First-principles data

PBEsol predicts that the (110) surface plane of V-Ni-Al compound VNi<sub>2</sub>Al<sub>3</sub> (P4/mmm, tetragonal) (film 3.9 angstroms in thickness) has a DOS within ~0.2 eV of E<sub>F</sub> of 0.745 states/eV per atom. TASK predicts that SrMgGe3 (Cmcm) has a DOS within ~0.2 eV of E<sub>F</sub> of 0.255 states/eV per atom.